First-principles data

Within DFT-PBEsol, V_Sb (q = 0) (site 3 of 4) in BaCaSb4 [Pm] (24-atom cell, from the pure elements) is found to have a ΔEf of 0.83 eV.
Within PET-OMat-S (machine-learned potential), a neutral S vacancy (site 1 of 3) in Zn2SSe [P3m1] (36-atom cell, from the pure elements) is found to have a ΔEf of 3.56 eV.
Within DFT-PBEsol, Al_In (q = 0) in InAlP2 [Pmc2_1] (32-atom cell, from the pure elements) is found to have a ΔEf of -0.68 eV.
A neutral Al vacancy (site 2 of 2) in Sc3InAl2N6 [C2] (36-atom cell, from the pure elements) was studied in DFT-PBEsol (remark: doubtful), where its ΔEf equals 7.78 eV.